DFT results

DFT-PBEsol gives tetragonal Al2As3Ga (space group I-4m2) a me* of 0.09 m0.